[ωB97M-V/SMD//B3LYP-D4] the aqueous cleavage of the Si-O bond of Si(OSiH3)F2-OSiH3 (a cluster model of SiO2) by HF with H3PO4, 3 further explicit waters, etchant at 1 mol/L, its parts already together, associative path (remark: this method missed its lab check): gas-phase electronic contribution to the activation free energy at 25 °C = -33.1 kJ mol⁻¹, continuum solvation term of the activation Gibbs energy ΔG‡ at 25 °C = 9.8 kJ mol⁻¹, zero-point energy contribution to the Gibbs free energy of activation at 25 °C = 13.6 kJ mol⁻¹, thermal enthalpy correction to ΔG‡ (excluding ZPE) at 25 °C = -3.3 kJ mol⁻¹, entropic contribution (−TΔS‡) to the Gibbs free energy of activation at 25 °C = 66.3 kJ mol⁻¹
[ωB97M-V/SMD//B3LYP-D4] Si-Si scission by H₃PO₄(aq) (Si model cluster: Si(SiH₃)(OH)₂-SiH₃), 3 additional explicit water molecules, 1 M etchant, direct pathway without adduct formation (remark: this method missed its lab check): gas-phase electronic contribution to the activation free energy at 25 °C = -25.7 kJ mol⁻¹, continuum solvation term of the activation Gibbs energy ΔG‡ at 25 °C = 53.3 kJ mol⁻¹, zero-point energy contribution to the Gibbs free energy of activation at 25 °C = 5.0 kJ mol⁻¹, thermal enthalpy correction to ΔG‡ (excluding ZPE) at 25 °C = -5.1 kJ mol⁻¹, entropic contribution (−TΔS‡) to the Gibbs free energy of activation at 25 °C = 64.6 kJ mol⁻¹
[ωB97M-V/SMD//B3LYP-D4] aqueous cleavage of the Si-Si bond of SiH2(OH)-SiH2BH3⁻ (a cluster model of boron-doped silicon) by water, 3 additional explicit water molecules, pure water, direct pathway without an adduct (remark: this method missed its lab check): gas-phase electronic contribution to the activation free energy at 25 °C = 142.2 kJ mol⁻¹, continuum solvation term of the activation Gibbs energy ΔG‡ at 25 °C = -24.7 kJ mol⁻¹, zero-point energy contribution to the Gibbs free energy of activation at 25 °C = 9.3 kJ mol⁻¹, thermal enthalpy correction to ΔG‡ (excluding ZPE) at 25 °C = -6.7 kJ mol⁻¹, entropic contribution (−TΔS‡) to the Gibbs free energy of activation at 25 °C = 56.7 kJ mol⁻¹
[ωB97M-V/SMD//B3LYP-D4] aqueous-phase scission of the silicon–oxygen bond in Si(OH)₃-OSi(OH)F₂ (a molecular model for SiO₂) by the F⁻ ion, plus 3 explicit H2O, etchant conc. 1 M, proceeding associatively (remark: this method missed its lab check): gas-phase electronic contribution to the activation free energy at 25 °C = 16.0 kJ mol⁻¹, continuum solvation term of the activation Gibbs energy ΔG‡ at 25 °C = 15.7 kJ mol⁻¹, zero-point energy contribution to the Gibbs free energy of activation at 25 °C = 3.0 kJ mol⁻¹, thermal enthalpy correction to ΔG‡ (excluding ZPE) at 25 °C = -2.2 kJ mol⁻¹, entropic contribution (−TΔS‡) to the Gibbs free energy of activation at 25 °C = 4.7 kJ mol⁻¹